Calculated properties

We ran r2SCAN on r2SCAN+rVV10 geometries on a C atom (bonded to 3 H and C; one of 3 alike) of intact adsorbed (2,4-dimethylpentadienyl)(ethylcyclopentadienyl)ruthenium on bare Mo(110) (coverage 0.89 per nm²) (remark: partly dissociated, with a bond stretched by over 18%; the hole is probably overscreened in this small cell; a charge-transfer final state, so the main line may lie higher) and found that its adsorbate's gain of Bader electrons with the core hole (which overstates the charge transfer) is 0.66.
When the etch step (*C)3Si• + NF3(g) → (*C)3SiF + NF2(g) (the dangling bond taking F from NF3) on H/4H-SiC(0001) at a coverage of one H on every surface Si site (0.98 nm² cell) is calculated with r2SCAN+rVV10 (remark: on the hexagonally stacked one of this polytype's two terraces), the Si-F distance at the transition state (a bond that the reaction forms) is 2.71 Å, the F-N distance at the transition state (a bond that the reaction breaks) is 1.49 Å and the lower bound on the transition state's imaginary frequency is 253 cm-1.
When the reaction Ge-S + NH3 → Ge-NH2 + H-S of one molecule with one Ge-S bond in non-crystalline GeS$_2$ (lowest found in a search over such bonds) is calculated with PBE0-D3(BJ) on r2SCAN+rVV10 geometries (remark: the same calculation in r2SCAN+rVV10 missed its lab check on reaction energies; a learned potential made the glass; includes a settling of the glass itself), the reaction energy (from the free gas and the empty glass, negative if favourable) is -0.98 eV.
When the product complex of the gas-phase protolysis PtF6 + CH3SH → Pt(CH3S)F5 + HF (triplet) is calculated with PBE0-D3(BJ)//ωB97X-D3(BJ) (remark: not checked against measurements; strong spin-orbit coupling is left out), the enthalpy at 298 K relative to the separated reactants is -295.4 kJ/mol.
We ran r2SCAN on a Ga atom (bonded to 4 O at 1.82 to 1.90 Å) (the lower in coupling of 2 such) in amorphous multicomponent oxide with In, Ga and Zn cations in a mole ratio of 1:4:1 (defect-free, quenched sample 7) (remark: such values missed their lab check; a learned potential made the glass) and found that its quadrupole coupling C_Q of ⁷¹Ga is -11.5 MHz and its field-gradient asymmetry η is 0.65.
We ran r2SCAN on a Ga atom (bonded to 5 O at 1.88 to 2.02 Å) in amorphous ternary oxide containing indium and gallium in a mole ratio of 2 to 1 (defect-free, quenched sample 7) (remark: such values missed their lab check; a learned potential made the glass) and found that its quadrupole coupling C_Q of ⁷¹Ga is 14.7 MHz and its field-gradient asymmetry η is 0.83.
We ran LDA on polar o-HfO$_2$ with 6.25% of the cations replaced by Mg and 3.12% of the O sites left vacant as compensation ((111) film at 0% biaxial strain, one quasi-random Hf30Mg2O62 cell, lowest unconstrained path found for polarization reversal in 32 formula units) (remark: not checked against measurements) and found that its switching barrier is 33.8 meV per formula unit.
We ran r2SCAN+rVV10 on one NO molecule in amorphous SiBCN with 8 at.% H (Si$_{28}$B$_{24}$N$_{54}$C$_8$H$_{10}$ model) (at one cell's bottleneck, in a ring of 5 Si, 2 B and 7 N atoms, centred 1.27 Å from the nearest atom of the undisturbed glass, closest contact N to H 2.08 Å, at the transition state) (remark: the glass is a bond-switching model; the search can miss sites where the gas takes an electron or reacts; for the intact gas, which may also react with the glass) and found that its harmonic wavenumber of the guest with the glass held still (highest mode) is 1770 cm-1, its harmonic wavenumber of the guest with the glass held still (2nd highest mode) is 410 cm-1, its harmonic wavenumber of the guest with the glass held still (3rd highest mode) is 240 cm-1, its harmonic wavenumber of the guest with the glass held still (4th highest mode) is 210 cm-1 and its harmonic wavenumber of the guest with the glass held still (5th highest mode) is 190 cm-1.
When P on Si's site with added H near the interface of SiO2 on Si(001) (7.8 Å into the Si from interface 1) is calculated with HISS (remark: one site in one model; the passivant doesn't stay bonded at the defect; not checked against measurements), the binding energy (positive if bound) relative to a free H atom (Fermi level at the VBM of Si) is 1.15 eV, the binding energy (positive if bound) relative to a free H atom (Fermi level at mid-gap of Si) is 0.90 eV and the binding energy (positive if bound) relative to a free H atom (Fermi level at the CBM of Si) is 1.60 eV.
When an O atom (neighbours In at 2.07 Å (which has 5 O), In at 2.13 Å (6 O), In at 2.24 Å (6 O), In at 2.29 Å (5 O)) in amorphous multicomponent oxide with In, Ga and Zn cations in a mole ratio of 2:1:1 (defect-free, quenched sample 5, 1 eV broadening, energy scale calibrated to ZnO's measured peak) is calculated with r2SCAN with a full core hole (remark: not checked against measurements; a learned potential made the glass), the peak cross-section of the O K-edge absorption (1st of 2 peaks) is 1.09 Mb and the peak cross-section of the O K-edge absorption (2nd of 2 peaks) is 0.81 Mb.
When HCOOH* dissociation to COOH* + H* on CH$_2$CHCH$_2$/Ir(111) with 2.9 CH$_2$CHCH$_2$ species/nm² (1.03 nm² cell) is calculated with RPBE//rev-vdW-DF2 (remark: any barrier to entering the layer is left out), the energy of the transition state relative to the gas-phase reactant is 1.41 eV.
When In_4 cluster on 1L-MoTe$_2$ (lowest form found, unreacted with the surface) is calculated with rev-vdW-DF2 (remark: the same calculation in r2SCAN+rVV10 missed its lab check), the binding energy per atom against isolated adatoms (positive if bound) is 0.52 eV, the energy to detach one atom as an isolated adatom is 1.13 eV, the binding energy per atom against free atoms (positive if bound) is 1.70 eV and the energy to split into adsorbed clusters of 2 and 2 atoms is 1.39 eV.
When the Cu(100) slab with a single Zn-for-Cu substitution at 5.4 Å depth is calculated with RPBE on rescaled rev-vdW-DF2 geometries (remark: the same calculation in rev-vdW-DF2 missed its lab check on pure metals), the substitution energy (Zn taken from solid Zn, Cu returned to solid Cu) is -0.23 eV.
When a single Mn adatom at a close-packed step of Pt(100) is calculated with transition-state theory on r2SCAN+rVV10 (remark: this method missed its lab check on barriers), the rate per path of descending the step by a hop (25 °C) is 9.3e-05 s⁻¹, the rate per path of descending the step by a hop (100 °C) is 0.20 s⁻¹, the rate per path of descending the step by a hop (250 °C) is 1300 s⁻¹ and the rate per path of descending the step by a hop (400 °C) is 170000 s⁻¹.
When the oxidation by H$_2$O$_2$(aq) combined with F⁻ of the germanium-silicon bond in the GeH(OH)$_2$-SiH$_3$ cluster used to model SiGe (3 further explicit waters, etchant at 1 mol/L, its parts already together, multistep oxidation) is calculated with PBE0-D3(BJ)/SMD//B3LYP-D4 (remark: this method missed its lab check; no saddle was found, so a constrained structure stands in for it), the Gibbs energy of the second transition state relative to the separated reactants (Ge-Si breaks, 25 °C) is 40.8 kJ/mol, the Gibbs energy of the third transition state relative to the separated reactants (Si-O forms and H transfer, 25 °C) is 36.6 kJ/mol and the Gibbs energy of the fourth transition state relative to the separated reactants (Si-F breaks and H transfer, 25 °C) is 48.9 kJ/mol.
When Be on In's site in bixbyite In2O3 (Ia-3) (charge -1, C1 symmetry, local vibrational mode: the 2nd highest of 3 found about its light atoms) is calculated with r2SCAN (remark: its lab check passed, but had no case like this), the isotope shift of the harmonic wavenumber (¹⁸O in place of ¹⁶O at an O 1.62 Å from the defect's Be) is -6.2 cm-1.
We ran HSE06 on an In antisite on the P site in zinc-blende InP (charge +2, spin 1, about C3v symmetry, nucleus: P with 4 In at 2.55 to 2.56 Å, 8.15 Å from the atom with the most spin, mean of 3 alike) (remark: the ground state is unsure; the isotropic part lacks core polarization) and found that its principal ³¹P hyperfine value (smallest in size) is 4.73 MHz, its principal ³¹P hyperfine value (middle in size) is 4.93 MHz and its principal ³¹P hyperfine value (largest in size) is 11.3 MHz.
When a C atom (bonded to H, 2 C and Hf; one of 5 alike) of intact adsorbed HfCp(NMe2)3 on a-HfO$_2$ with F coverage of 6.7 nm⁻² (coverage 0.84 per nm²) is calculated with PBEsol ΔSCF on r2SCAN+rVV10 geometries (remark: its lab check passed, but had no case like this; one small patch, and a learned potential made the glass; the surface is metastable, as it has a lower form), the core-level C 1s binding energy (from the vacuum level of the adsorbate-free surface, calibrated to one measured line) is 290.74 eV.
We ran r2SCAN+rVV10 on a gain peak (mostly the scissor of NH2 bonded to Si) in the infrared difference spectrum (after less before, reacting groups only, field normal to the surface, 20 cm-1 line width) of the step N-HfCl(NH2)2* + NH3 → N-Hf(NH2)3* + HCl (earlier: HfCl4 binds at N-H and loses Cl as HCl, then NH3 replaces the grafted group's Cl with NH2, releasing HCl (twice)) on β-Si$_3$N$_4$(0001) with NH$_2$ and NH coverages of 6.0 and 6.0 nm⁻² (1.5 nm² cell) (remark: not checked against measurements; the product may have lower forms) and found that its infrared intensity gained (per cell, as that of one line of the same height) is 84 km/mol.
When a N dopant on an As site next to an As vacancy in zinc-blende GaAs (No. 216) (net spin 0 μB at charge +1 and 1 μB at charge 0) is calculated with HSE06 (remark: one charge is never the lowest (negative U)), the mass-weighted displacement ΔQ between the charge states (+1/0) is 4.90 amu^½ Å and the largest displacement of an atom between the charge states (+1/0) is 0.53 Å.
When an O atom (bonded to 2 In and 1 Ga; 3.45 Å from the defect) at interstitial H (charge -1; as a hydroxyl; nearest metals Zn at 2.6 Å, In at 2.7 Å, Ga at 2.8 Å, Zn at 2.8 Å and In at 2.8 Å) in amorphous multicomponent oxide with In, Ga and Zn cations in a mole ratio of 5:1:6 is calculated with r2SCAN (remark: such values missed their lab check; a learned potential made the glass; it may ionize in a larger cell; metals trap two of the electrons, and in HSE06 such forms are almost never as stable as charge +1), the quadrupole coupling C_Q of ¹⁷O is 6.59 MHz and the field-gradient asymmetry η is 0.26.
We ran ωB97M-V//ωB97X-D3(BJ) on the gas-phase abstraction NbH3Cp2 + CH3 → NbH2Cp2 + CH4 and found that its Eckart tunneling factor at the highest transition state (100 °C) is 1, its Eckart tunneling factor at the highest transition state (200 °C) is 1, its Eckart tunneling factor at the highest transition state (300 °C) is 1 and its Eckart tunneling factor at the highest transition state (400 °C) is 1.
We ran RPBE on r2SCAN geometries on titanium impurity atoms dissolved in Pd$_2$Si (No. 189) (rich limits set by the pure elements or spontaneous vacancies, ignoring other compounds) (remark: not checked against measurements) and found that its equilibrium activation energy of diffusion as an interstitial, from its most stable site (Pd-rich) is 3.69 eV and its equilibrium activation energy of diffusion as an interstitial, from its most stable site (Si-rich) is 3.13 eV.
When the second transition state in the aqueous oxidation of the Si-H bond of Si(OSiH3)2(SiH3)-H (a cluster model of silicon's native oxide) by ClO⁻ (3 further explicit waters, etchant at 1 mol/L, multistep oxidation; at this point: H-O forms, Si-H breaks and O-Cl breaks) is calculated with ωB97M-V/SMD//B3LYP-D4, the Si-H Wiberg bond order (bond to the leaving group) is 0.60, the intrinsic atomic orbital charge on the central Si is 1.27 e and the intrinsic atomic orbital charge on the leaving H is -0.20 e.
We ran r2SCAN-D4/SMD//B3LYP-D4 on the aqueous In(OH)$_2$(H$_2$O)-NHIn(OH)$_2$(H$_2$O) + HF$_2$⁻ reaction (In–N cleavage, InN cluster model) (3 further explicit waters, etchant at 1 mol/L, a path on which the metal first binds the new group) (remark: this method missed its lab check; the change with temperature is unreliable; the metal has fewer neighbors than in many solids, so may react far more easily than its film; the metal may hold too few waters; ωB97M-V's barriers on metals are below measured ones; forms with a further bridge, which can be much lower, were left out) and found that its log10 of the Eyring rate per bond in s⁻¹ (80 °C, 1 mol/L of etchant) is 4.5.
We ran RPBE on rescaled r2SCAN geometries on TaC (No. 225) and found that its bulk density of states at the Fermi level is 0.321 states/(eV atom).
When an O vacancy with 2 added H near the a-SiO$_2$/a-InGaZnO$_4$ interface (model 2) (5.7 Å into the amorphous SiO2 from interface 2) is calculated with r2SCAN (remark: one site in one model; includes a wider rearrangement of the stack; the passivant doesn't stay bonded at the defect; an unsure charge correction; its depth differs with its charge; not checked against measurements), the binding energy (positive if bound) relative to 2 separate atoms of interstitial H 5.0 Å into the amorphous SiO2 (Fermi level at the VBM of amorphous InGaZnO4) is -0.52 eV and the binding energy (positive if bound) relative to 2 separate atoms of interstitial H 5.0 Å into the amorphous SiO2 (Fermi level at mid-gap of amorphous InGaZnO4) is -0.52 eV.
We ran optB88-vdW on rev-vdW-DF2 geometries on an ordered monolayer of C6H6O (R-OH → RO* + ½ H2, R = phenyl) on bare Ru(0001) (4.54 molecules per nm², 2 per cell) (remark: not checked against measurements; noisy by about 0.05 eV) and found that its work function of the uncoated surface is 5.32 eV.
We ran LAK on r2SCAN geometries on Zn$_2$SnO$_4$ (P$_{4122}$) with 6.25% of the Zn sites occupied by Ge (1.5×10²¹ cm⁻³) (periodic array of neutral dopants, site beside 4 O, at the undoped r2SCAN lattice, site symmetry 2, no spin-orbit coupling) (remark: not checked against measurements; another form is close in energy, and other methods may prefer it) and found that its band velocity relative to the undoped band's (corrected for the array's band folding, conduction band, at the level that one electron per dopant would reach) is 0.90, its spectral weight kept by the unfolded band (conduction band, at the level that one electron per dopant would reach) is 77 %, its share of the band on Ge (conduction band, at the level that one electron per dopant would reach) is 4.0 % and its share of the band on the replaced atom before doping (conduction band, at the level that one electron per dopant would reach) is 2.0 %.
We ran r2SCAN+rVV10 on an O atom (in CH3O; bonded to C, and to In of the surface) of the adsorbed product of the step MeOH → OMe* + H* (MeOH dissociates at a bond to H) on clean InAs(110) surface (coverage 0.64 per nm²) (remark: the product may have lower forms) and found that its bond length O-C is 1.41 Å, its bond length O-In (to the surface) is 2.02 Å and its height above the adsorbate-free surface's top heavy atom is 1.1 Å.
When an In atom (bonded to 5 O; to 6 O without the defect; 2.35 Å from the defect) at an O vacancy holding one H (charge -1; as H on metal; the missing O was bonded to 3 In and 1 Ga; nearest metals Ga at 2.0 Å, In at 2.3 Å, In at 2.3 Å, In at 2.4 Å and Ga at 2.8 Å) in amorphous multicomponent oxide with In, Ga and Zn cations in a mole ratio of 2:3:1 is calculated with r2SCAN (remark: not checked against measurements; a learned potential made the glass; it may ionize in a larger cell; metals trap two of the electrons, and in HSE06 such forms are almost never as stable as charge +1; includes a lasting rearrangement of the glass; without the cell's charged background, about 0.2 eV higher per unit of positive charge; with the core hole its sign may differ), the initial-state In 1s binding-energy shift (relative to its element's mean in the defect-free film) is 0.10 eV and the initial-state In 1s binding-energy shift (relative to the same atom without the defect) is -0.01 eV.
We ran r2SCAN on a Zn atom (bonded to 4 O; 3.61 Å from the defect) at an O vacancy (charge 0; the missing O was bonded to 1 Ga and 2 Zn; nearest metals Ga at 1.5 Å, Zn at 1.5 Å, Zn at 2.2 Å, Zn at 3.2 Å and Zn at 3.6 Å) in amorphous ternary oxide containing gallium and zinc in a mole ratio of 1 to 5 (remark: not checked against measurements; a learned potential made the glass; with the core hole its sign may differ) and found that its initial-state Zn 1s binding-energy shift (relative to its element's mean in the defect-free film) is 0.07 eV and its initial-state Zn 1s binding-energy shift (relative to the same atom without the defect) is 0.09 eV.